Simulation summary

- PdNi$_6$AuIn$_4$ (space group Pmm2, no. 25), biaxial ε$_∥$ = +1.6%, (001) plane: AM05 density of states within about 0.4 eV of the Fermi level 0.785 states/eV per atom
- YTiO$_3$ (space group P6$_3$/mmc, no. 194), in the unit cell of YScO$_3$: PBE mean distance to the nearest neighbour 2.101 Å, mean distance from the Ti site to its 5 nearest neighbours 2.056 Å
- ZrTe (space group Fm-3m): PBEsol (remark: doubtful) mean Fermi velocity 5.559 10⁵ m/s
- β-Ti: LDA density of states within about 0.2 eV of the Fermi level 2.145 states/eV per atom, mean Fermi velocity 3.107 10⁵ m/s
- Pb2SSe (space group R-3m): PET-OMat-S (machine-learned potential) elastic constant C44 38.24 GPa, Poisson's ratio (Hill average) 0.283, longitudinal speed of sound in a polycrystal 3.243 km/s, transverse speed of sound in a polycrystal 1.784 km/s, elastic Debye temperature 193.7 K
- ordered MoS$_{0.5}$Se$_{1.5}$ (space group P-3m1, no. 164): r2SCAN+D3(BJ) volume 20 Å³ per atom
- SnO (space group Fm-3m, no. 225): PBE highest zone-centre vibration of the computed cell 301.8 cm⁻¹
- RuNiAl$_2$ (space group P4/mmm, no. 123): MACE-MPA-0 (machine-learned potential) formation energy -0.7 eV per atom
- AuCu3-type ThSn$_3$: PBEsol formation energy -0.5 eV per atom
- Sr$_4$Bi$_2$O (space group I4/mmm, no. 139): PBE volume 32 Å³ per atom
- YHF$_2$ (space group P4/mmm, no. 123): PBE lowest optical phonon at the zone centre (negative if imaginary) 85.60 cm⁻¹
- VMnZn$_6$ (space group P4/mmm, no. 123), biaxial ε$_∥$ = -2.4%, (001) plane: MACE-MPA-0 (machine-learned potential) volume 14 Å³ per atom